Calculated properties

| Formula | Space group | System | Theory | Remark | Result |
|---|---|---|---|---|---|
| trigonal Zn4Cd4S5Te3 | #156 | neutral zinc vacancy (VZn) (next to 3 S and 1 Te), 48-atom cell | PBEsol | doubtful: the moment doesn't fit the electron count, so bands are partly filled on this k-mesh | cell spin magnetic moment 1.105 Bohr magnetons; largest on-site spin moment 0.133 Bohr magnetons |
| orthorhombic ZnCd4S4Te | #44 | - | TM | doubtful | hole effective mass (harmonic mean over directions) 0.556 m0 |
| tetragonal AgAuLaGe2(100) surface | #119 | 8.7 Å film | PBEsol+D3(BJ) | - | WF 3.80 eV |
| Ti2Hf2Se7Te | - | 2D sheet | PBEsol | - | electronic density of states near the Fermi level (within about 0.4 eV) 0.324 states/eV per atom |